DFT results

[r²SCAN] tetragonal ordered Cs1.5K0.5LiGaF6 [No. 115]: volume = 15.2 Å³ per atom